{"compound": "S replacing Sc at the Σ11(113)[11̄0] symmetric tilt GB of L1_2-Al₃Sc", "system": "1 solute atom per 1.11 nm²", "method": "RPBE", "remark": "not checked against measurements; the solute relaxes over 1 Å off that site", "min E_seg vs. substitutional solute in bulk Al₃Sc (E_seg < 0: segregation favored) [eV]": -1.43}
{"compound": "Sc substituting for Al at the coincidence interface of Al3Sc(111) with two sheets of graphene", "system": "a single antisite per 0.87 nm², commensurate at 3:16 surface unit cells, relative rotation 30°, graphene under 1.8% and 1.8% strain", "method": "RPBE+D4", "remark": "not checked against measurements; an idealized interface, with no sites tried inside the graphene; the antisite atom relaxes over 1 Å off that site", "min E_seg vs. substitutional solute in bulk Al₃Sc (E_seg < 0: segregation favored) [eV]": -1.02}
{"compound": "Al₃Sc(111)/SiO₂(0001) coincidence interface (α-quartz, O-terminated), Sc on Al site", "system": "antisite replacing Al, d = 0.9 Å from the interface plane, antisite density 1/0.87 nm⁻², coincidence cell 3:4, twist 30°, ε(SiO₂) = 1.7%, 1.7%", "method": "r2SCAN", "remark": "not checked against measurements; an idealized interface, with no sites tried inside the SiO2; the partner has distorted; a lower structure may exist", "solute binding energy relative to a substitutional site in bulk Al₃Sc, negative if bound [eV]": -1.08}
{"compound": "Al-site S at the commensurate Al₃Sc(111)/TiN(111) heterointerface, Ti-terminated on the TiN side", "system": "solute on an Al site, 1.1 Å from the interface, 0.87 nm²/solute, 1:4 matched surface cells, rotated 0°, TiN strained by -3.4%/-3.4%", "method": "r2SCAN", "remark": "not checked against measurements; an idealized interface, with no sites tried inside the TiN", "solute binding energy relative to a substitutional site in bulk Al₃Sc, negative if bound [eV]": -0.81}